PET-OMAD-S+D3(BJ) (machine-learned potential) predicts that Ca₂CdIBr₅ (space group Cm) (+1.2% uniaxial strain along [010]) has a lowest zone-center optical phonon frequency (negative if imaginary) of 30.30 cm-1.
DFT-HSE06 gives Rh₂CuAl (space group Fm3̄m) a lowest zone-center optical phonon frequency (negative if imaginary) of 192.3 cm-1.